Simulation summary

r²SCAN run on a-InGaZnO4 at a low density of 5.24 g/cm³, O atom (bonded to 1 In and 2 Ga; 2.90 Å from the defect) at interstitial H (charge +1; as a hydroxyl; nearest metals Ga at 2.4 Å, Ga at 2.5 Å, Ga at 2.5 Å, Ga at 2.6 Å and Zn at 2.8 Å) (remark: not checked against measurements; a learned potential made the glass; without the cell's charged background, about 0.2 eV higher per unit of positive charge; with the core hole its sign may differ) finished: ΔEB(O 1s, initial state) with respect to the pristine-film O average = 0.10 eV, defect-induced initial-state shift in the O 1s binding energy of the same atom = 0.09 eV